* Ta3Ga [Pm-3n]: DFT (r2SCAN) heat of formation -0.1 eV/atom
* Na3AgAu2Se3 [Pnma]: r2SCANh total (electronic + ionic) dielectric constant 9